DFT results

At the r2SCAN level, Ga₂AlP₃ (Cm, No. 8) (at 4 GPa) shows a lattice constant a of 14.13 Å, a lattice constant b of 3.796 Å, a lattice constant c of 9.075 Å, a density of 3.679 g/cm³, a mean distance to the nearest neighbour of 2.328 Å and a shortest distance from P to its first shell of neighbours of 2.325 Å.